Simulation summary

## PdPtGeSi (Pm, no. 6), 1 + 1 superlattice
DFT-PBE results
average DOS within approximately ±0.4 eV of the Fermi level: 0.271 states/eV per atom

## L10 NiPd, 1 + 1 superlattice
revPBE results
average DOS within approximately ±0.4 eV of the Fermi level: 1.462 states/eV per atom
near-E$_{F}$ spin polarization: -63.70 %
largest local spin magnetic moment μ$_{spin}$: 0.792 μB

## Hf$_{2}$ZrCBN (Pm, no. 6), 1 + 1 superlattice
WC results
average DOS within approximately ±0.4 eV of the Fermi level: 0.185 states/eV per atom

## Fe$_{4}$MnPtPd$_{2}$ (Pmmm, no. 47), 1 + 1 superlattice
DFT-PBE results
average DOS within approximately ±0.4 eV of the Fermi level: 1.062 states/eV per atom
near-E$_{F}$ spin polarization: -31.67 %
largest local spin magnetic moment μ$_{spin}$: 3.055 μB

## CoCuAl$_{2}$ (P4/mmm, no. 123)
DFT-PBEsol results
average DOS within approximately ±0.4 eV of the Fermi level: 0.411 states/eV per atom
near-E$_{F}$ spin polarization: -0.42 %
largest local spin magnetic moment μ$_{spin}$: 0.457 μB

## PbSiSnGe (Pm), 2 + 2 superlattice
DFT-PBEsol results
average DOS within approximately ±0.4 eV of the Fermi level: 0.200 states/eV per atom

## Pb2GeSn (P-4m2)
revTPSS results
average DOS within approximately ±0.4 eV of the Fermi level: 0.220 states/eV per atom

## ZrSnSe$_{2}$S$_{2}$ (Pm, no. 6), 1 + 1 superlattice
DFT (LDA) results
average DOS within approximately ±0.4 eV of the Fermi level: 0.215 states/eV per atom

## HfWN$_{2}$ (P-6m2, no. 187)
DFT-PBEsol results
average DOS within approximately ±0.4 eV of the Fermi level: 0.320 states/eV per atom

## Co$_{2}$Cu$_{2}$AlGaAs$_{2}$ (Pm, no. 6), 1 + 1 superlattice
DFT-r2SCAN results
average DOS within approximately ±0.4 eV of the Fermi level: 0.410 states/eV per atom

## Pt2GeSi (Pmc21)
DFT-PBEsol results
average DOS within approximately ±0.4 eV of the Fermi level: 0.257 states/eV per atom

## V$_{2}$CP MAX phase
DFT-PBEsol results
average DOS within approximately ±0.4 eV of the Fermi level: 0.477 states/eV per atom

## CoPtAl2 (P21)
LAK results
average DOS within approximately ±0.4 eV of the Fermi level: 0.275 states/eV per atom
near-E$_{F}$ spin polarization: -28.76 %
largest local spin magnetic moment μ$_{spin}$: 1.309 μB

## Ga$_{2}$Al$_{2}$SiCO$_{2}$ (P3m1, no. 156), 2 + 2 superlattice
DFT-PBEsol results
average DOS within approximately ±0.4 eV of the Fermi level: 0.243 states/eV per atom

## VGeSe4 (P-3m1), 1 + 1 superlattice
optB86b-vdW results
remark: doubtful: the average over energy may be far from the value at the Fermi level itself, and can even change the other way
average DOS within approximately ±0.4 eV of the Fermi level: 0.529 states/eV per atom

## PdRuFe4 (Cmme), 2 + 2 superlattice
RPBE results
average DOS within approximately ±0.4 eV of the Fermi level: 0.921 states/eV per atom
near-E$_{F}$ spin polarization: -18.42 %
largest local spin magnetic moment μ$_{spin}$: 2.815 μB